Simulation summary

With r2SCAN, we obtain for Pd12AuSn3 in P4/mmm (remark: doubtful: the average over energy may be far from the value at the Fermi level itself, and can even change the other way) an average DOS within approximately ±0.4 eV of the Fermi level of 0.668 states/eV per atom.
With HSE06, we obtain for cubic GaAl3Ni4Mn4Nb4 in #215 an average DOS within approximately ±0.4 eV of the Fermi level of 0.531 states/eV per atom.
Calculations on hexagonal GaCrVC in #186 with OFR2 yield an average DOS within approximately ±0.4 eV of the Fermi level of 0.755 states/eV per atom.
With vdW-DF2, we obtain for Au6Sn2Bi3Sb in Amm2 (+1.6% uniaxial strain along [001], other dimensions held) an average DOS within approximately ±0.4 eV of the Fermi level of 0.423 states/eV per atom.
With LDA, we obtain for orthorhombic V2TiHfGe2 in #65 an average DOS within approximately ±0.4 eV of the Fermi level of 0.657 states/eV per atom.
With r2SCAN, we obtain for cubic PbPtSr in #198 ((001) in-plane biaxial strain of +1.5%) an average DOS within approximately ±0.4 eV of the Fermi level of 0.479 states/eV per atom, an elastic strain energy of 2.701 meV atom⁻¹ and a mean biaxial stress (tension positive) of 0.972 GPa.
With OFR2, we obtain for trigonal Ga2Co3Mn in #164 an average DOS within approximately ±0.4 eV of the Fermi level of 0.636 states/eV per atom, a spin polarization near E_F of 31.27 % and a maximum spin magnetic moment on a single atom of 2.989 μB.
Calculations on monoclinic Pt4WMoSi6 in #6 ((001) in-plane biaxial strain of -3%) with WC yield an average DOS within approximately ±0.4 eV of the Fermi level of 0.223 states/eV per atom.
Calculations on D022 VPt3 in I4/mmm (no spin) with WC yield an average DOS within approximately ±0.4 eV of the Fermi level of 0.991 states/eV per atom.
Calculations on orthorhombic NiPd2Mn3 in #74 with PBEsol yield an average DOS within approximately ±0.4 eV of the Fermi level of 0.614 states/eV per atom, a spin polarization near E_F of -38.86 % and a maximum spin magnetic moment on a single atom of 3.819 μB.
Calculations on ZrSn3S6Te2 in P3m1 with HSE06+D3(BJ) yield an average DOS within approximately ±0.4 eV of the Fermi level of 0.128 states/eV per atom.
Calculations on hexagonal ScBN2 in #187 (using the AlBN2 cell parameters) with LDA yield an average DOS within approximately ±0.4 eV of the Fermi level of 0.567 states/eV per atom.
With rMS-RPBEl, we obtain for cubic Pt3IrMo12 in #202 an average DOS within approximately ±0.4 eV of the Fermi level of 1.025 states/eV per atom.
Calculations on CoPdB2 in P21/c (+1% uniaxial strain along [010]) with r2SCAN yield an average DOS within approximately ±0.4 eV of the Fermi level of 0.453 states/eV per atom.
Calculations on Cr3S4 in R-3 (at 4 GPa) with r2SCAN yield an average DOS within approximately ±0.4 eV of the Fermi level of 0.601 states/eV per atom.
With PBEsol, we obtain for ZrMoSi2C4 in P3m1 an average DOS within approximately ±0.4 eV of the Fermi level of 0.329 states/eV per atom.
Calculations on hexagonal SnGa5Ba5 in #187 with rev-vdW-DF2 yield an average DOS within approximately ±0.4 eV of the Fermi level of 0.434 states/eV per atom.
Calculations on orthorhombic SiCP2 in #31 with PBEsol yield an average DOS within approximately ±0.4 eV of the Fermi level of 0.145 states/eV per atom.
Calculations on orthorhombic RuNb3Hf2N6 in #38 with r2SCAN yield an average DOS within approximately ±0.4 eV of the Fermi level of 0.388 states/eV per atom.
Calculations on tetragonal V2Ta2Si4As3P in #107 with AM05 yield an average DOS within approximately ±0.4 eV of the Fermi level of 0.286 states/eV per atom.
With BEEF-vdW, we obtain for CdNi2 in Pnma an average DOS within approximately ±0.4 eV of the Fermi level of 1.405 states/eV per atom, a spin polarization near E_F of -16.50 % and a maximum spin magnetic moment on a single atom of 0.135 μB.
With r2SCAN, we obtain for tetragonal Ni15CoFe4 in #123 (uniaxial strain ∥ [110]: -3%) an average DOS within approximately ±0.4 eV of the Fermi level of 0.701 states/eV per atom, a spin polarization near E_F of -60.44 %, a maximum spin magnetic moment on a single atom of 3.195 μB, an elastic strain energy of 10.66 meV atom⁻¹ and a uniaxial normal stress (compression negative) of -10.87 GPa.
With vdW-DF2, we obtain for Zr8Co3Cu in C222 (-0.5% biaxial strain in the (010) plane) an average DOS within approximately ±0.4 eV of the Fermi level of 1.362 states/eV per atom, an elastic strain energy of 0.288 meV atom⁻¹ and a mean biaxial stress (tension positive) of -0.391 GPa.
With rev-vdW-DF2, we obtain for monoclinic PtMo3S7Te in #6 an average DOS within approximately ±0.4 eV of the Fermi level of 0.167 states/eV per atom.
Calculations on monoclinic ReW2TaS8 in #8 (uniaxial strain ∥ [001]: +1%) with LDA yield an average DOS within approximately ±0.4 eV of the Fermi level of 0.361 states/eV per atom.
With r2SCAN, we obtain for rhombohedral Al4Pt2V in #166 (remark: not the ground state) an average DOS within approximately ±0.4 eV of the Fermi level of 0.393 states/eV per atom, a Voigt–Reuss–Hill shear modulus of 85.97 GPa, a Hill-averaged Young's modulus of 218.6 GPa, a c11 of 293.2 GPa, a c12 of 109.5 GPa and a c13 of 83.09 GPa.
Calculations on monoclinic Zn4IrFe in #12 with r2SCAN yield an average DOS within approximately ±0.4 eV of the Fermi level of 0.317 states/eV per atom, a Voigt–Reuss–Hill shear modulus of 63.23 GPa, a Hill-averaged Young's modulus of 166.9 GPa, a maximum phonon frequency at Γ (simulation cell) of 250.3 cm^-1, a maximum spin magnetic moment on a single atom of 2.971 μB and a VRH Poisson's ratio of 0.320.
With TASK, we obtain for orthorhombic NiTiSi (shear strain of +3.6% between the [010] and [001] directions) an average DOS within approximately ±0.4 eV of the Fermi level of 0.426 states/eV per atom.
With PBEsol, we obtain for trigonal Zn8NbMn3 in #156 (5 GPa) an average DOS within approximately ±0.4 eV of the Fermi level of 0.550 states/eV per atom, a spin polarization near E_F of -41.92 % and a maximum spin magnetic moment on a single atom of 3.296 μB.
Calculations on monoclinic Rh4V4As3P in #6 with HISS yield an average DOS within approximately ±0.4 eV of the Fermi level of 0.310 states/eV per atom, a spin polarization near E_F of -32.69 % and a maximum spin magnetic moment on a single atom of 2.333 μB.
Calculations on rhombohedral Pd2AgCo3Sb6 in #148 with r2SCAN yield an average DOS within approximately ±0.4 eV of the Fermi level of 0.594 states/eV per atom.
Calculations on GaB5N3Sb3 in Cm with TM yield an average DOS within approximately ±0.4 eV of the Fermi level of 0.158 states/eV per atom.